Calculated properties

An interstitial As atom in zinc blende SiC (net charge +5 e) was studied in r2SCAN + T-matrix (remark: not checked against measurements; the defect's scattering is probably a little low; a charged defect's resonance can depend on the cell's size), where its lowest resonant phonon-scattering frequency (sharp or broad, from the scattering phase shifts) equals 6.8 THz.

Within r2SCAN + T-matrix, an Au dopant on an Al site in AlN (defect charge +1, spin magnetic moment 3 μ_B) (remark: not checked against measurements; the defect's scattering is probably a little low; a charged defect's resonance can depend on the cell's size; leaves out scattering by the defect's spin or reorientation) is found to have a lowest resonant phonon-scattering frequency (sharp or broad, from the scattering phase shifts) of 2.4 THz.